La3Rh4Ge4 (Immm) (r2SCAN structure, axes a < b < c) was studied in HSE06 + Boltzmann transport with a constant mean free path (remark: not checked against measurements), where its transverse Lorentz-force magnetoresistance Δρ/ρ (mean over three axes, B × MFP = 100 T nm) equals 1.6 %, its transverse Lorentz-force magnetoresistance Δρ/ρ (mean over three axes, B × MFP = 1000 T nm) equals 49 %, its longitudinal orbital MR (three-axis average, field × mean free path = 100 T nm) equals 0.31 % and its longitudinal orbital MR (three-axis average, field × mean free path = 1000 T nm) equals 7.1 %.